Computed values

Crystal; Space group; Case; Theory; Remark; Result
polar dissociation of an isolated Zn(NH2)2 molecule to Zn(NH2)⁺ and NH2⁻ by electron impact; -; -; CCSD(T)//ωB97X-D3(BJ); not checked against measurements; thermochemical onset at 0 K 10.98 eV
clean Mo(110) surface; -; "reaction [C2H5O]* + Hf(NMe2)4 → NMe2* + [C2H5O]Hf(NMe2)3 (Hf(NMe2)4 = tetrakis(dimethylamido)hafnium) at a full inhibitor layer of ethanol (bound by EtOH → C2H5O* + ½ H2; 5.9 per nm²), surface cell area 1.54 nm², p = 10 Pa"; transition-state theory on optB88-vdW//r2SCAN+rVV10; "not checked against measurements; an unconfirmed saddle; with estimated vibrations"; log10 k_fwd (k_fwd in s⁻¹, adsorbed reactant) at 250 °C -14.3
outward diffusion of C at the Si-terminated PtSi(011) surface; -; axes b < a < c, 1.3 C atoms/nm², from its most stable site 2.37 to 4.73 Å deep to that up to 2.37 Å deep; r2SCAN+rVV10 on rescaled rev-vdW-DF2 geometries; not checked against measurements; overall electronic energy barrier (w/o ZPVE) 0.76 eV
near-interfacial V_O center in the Al2O3 (amorphous)/β-Ga2O3(-201) stack; -; z = 4.4 Å into a-Al2O3 (z = 0 at interface 2), bonding neighbors: 3 Al; HISS; "one site in one model; a nearby site is lower; a lower state of another sort isn't counted; a lower structure may be missing; the same calculation in HSE06 missed its lab check"; effective electron correlation energy, U_eff, of the defect in charge state +1 0.62 eV
reaction HfCl(NH2)3⁺(g) → HfCl(NH2)2⁺(g) + NH2(g); -; -; ωB97M-V//ωB97X-D3(BJ); not checked against measurements; energy of dissociation at 0 K 2.27 eV
the aqueous cleavage of the Si-N bond of Si(NH2)(OH)2-NH2 (a cluster model of silicon nitride) by H3PO4; -; 3 further explicit waters, etchant at 1 mol/L, associative path; ωB97M-V/SMD//B3LYP-D4; this method missed its lab check; electronic energy ΔE of the product complex referenced to the free reactants -189.8 kJ mol⁻¹
gaseous V(SH)2; -; name: bis(sulfanyl)vanadium; B2GP-PLYP-D3(BJ)//ωB97X-D3(BJ); "not checked against measurements; spin-contaminated"; adiabatic ionization energy (AIE) 8.05 eV
β-Ga2O3; C2/m; C on O's site, charge +3, spin 1/2, on the O site with 3 Ga at a mean 1.91 Å, about C1 symmetry, nucleus: O with 1 C at 1.40 Å and 2 Ga at 1.95 to 2.04 Å, 1.4 Å from the atom with the most spin; DD-PBE0 on HSE06 geometries; this charge is never the stable one; "Fermi contact hyperfine coupling a_iso of ¹⁷O -24.2 MHz; axial component of the ¹⁷O hyperfine tensor, (A∥ − A_iso)/2 -17.2 MHz; ¹⁷O NQCC 8.33 MHz; spin-up minus spin-down electron count in the atom's Voronoi cell 0.095 electrons"
a-InGaZnO4 obtained at a quenching rate of 3 K ps⁻¹; -; "O atom (bonded to 3 Ga and 1 Zn; 3.68 Å from the defect) at interstitial H (charge +1; as a hydroxyl; nearest metals Ga at 2.3 Å, Ga at 2.4 Å, In at 2.6 Å, Ga at 3.0 Å and Ga at 3.0 Å)"; HSE06 on r2SCAN geometries; "such values missed their lab check; a learned potential made the glass"; C_Q (e²qQ/h) of ¹⁷O -3.52 MHz
gas-phase reaction Hf(CH3)2Cp2 + Si(OH)2(OSiH3)2 → Hf(OSi(OH)(OSiH3)2)(CH3)2Cp + CpH; -; "second reactant: a molecular model of a geminal silanol; surface modeled: silica"; ωB97M-V//ωB97X-D3(BJ); "not checked against measurements; part of the path wasn't followed, so the barrier may be higher"; 298 K activation enthalpy for the singlet channel measured from the separated-reactant asymptote 54.3 kJ mol⁻¹
short-circuited TiN(111)/Hf0.5Zr0.5O2(001)/TiN(111) capacitor with a polar Pca2_1 film and Ti-terminated electrodes; -; 8 cation planes thick, ordered alloy, rock-salt TiN strained to fit the film, abrupt single-domain model, polarization counted from cubic fluorite, polarized from bottom to top, with one O vacancy between cation planes 4 and 5 from the bottom, on a site that is threefold in the bulk, one per 79 Å², neutral cell, planes counted from the interface that the polarization points away from; r2SCAN+rVV10; "not checked against measurements; the film became distorted at an interface"; "layer-resolved defect-induced band shift vs. EF (cation layer 7) 0.00 eV; layer-resolved defect-induced band shift vs. EF (cation layer 8) 0.00 eV"
clean W(110) surface; -; "reaction [S]* + Mo(PhEt)2 → [S]Mo(PhEt)* + PhEt (Mo(PhEt)2 = bis(ethylbenzene)molybdenum) at a full inhibitor layer of butanethiol (bound by BuSH → C4H9* + S* + ½ H2; 2.7 per nm²), surface cell area 1.48 nm², p = 10 Pa"; transition-state theory on rev-vdW-DF2//r2SCAN+rVV10; "not checked against measurements; a structure isn't fully relaxed; from a constrained structure, not a true saddle; with estimated vibrations"; "log10(net TOF / s⁻¹) at 150 °C, without competing reactions -20.2; log10(net TOF / s⁻¹) at 250 °C, without competing reactions -17.0; log10(net TOF / s⁻¹) at 350 °C, without competing reactions -14.7"
non-crystalline Si3N4 with areal densities of 4.3 F and 4.3 NH per square nanometre; -; tricarbonyl(trimethylenemethane)ruthenium adsorbed, surface cell area 1.16 nm², p = 10 Pa; transition-state theory on ωB97M-V//r2SCAN+rVV10; "not checked against measurements; one patch of a glass that a learned potential made; the slab has a lower form"; log10 of the fractional coverage of physisorbed or chemisorbed intact molecules in equilibrium with the gas at 250 °C, not counting reactions -7.0
reaction Al(EtCp)I* → AlI* + (EtCp)* on Al/Ir-terminated IrAl(110); -; -; optB88-vdW//rev-vdW-DF2; the same calculation in rev-vdW-DF2 missed its lab check; energy barrier for the surface reaction from the adsorbed initial state 0.19 eV
gaseous PdCpF; -; name: (cyclopentadienyl)fluoropalladium; binary-encounter-Bethe (BEB) theory on Hartree-Fock orbitals with an ωB97M-V threshold; "not checked against measurements; Hartree-Fock's electronic state may differ from DFT's; a ground state's spin is unsure"; "kiz (Maxwellian, Te = 2 eV) 4.6e-16 m³/s; kiz (Maxwellian, Te = 3 eV) 3.1e-15 m³/s; kiz (Maxwellian, Te = 5 eV) 1.8e-14 m³/s; kiz (Maxwellian, Te = 10 eV) 9.6e-14 m³/s"
amorphous 3:1:1 indium-gallium-zinc oxide; -; "In atom (neighbours O at 2.04, 2.22, 2.23, 2.32 and 2.43 Å; H at 1.80 Å; nearest metal Ga at 2.93 Å; 1.8 Å from the defect) at an O vacancy holding one H (charge +1; as H on metal; the missing O was bonded to 2 In and 1 Zn; nearest metals In at 1.8 Å, Zn at 1.9 Å, In at 2.1 Å, In at 3.3 Å and Zn at 3.4 Å)"; r2SCAN ΔSCF; "not checked against measurements; a learned potential made the glass; includes a lasting rearrangement of the glass; without the cell's charged background, about 0.2 eV higher per unit of positive charge"; ΔEB(In 3d) with respect to the pristine-film In average 0.12 eV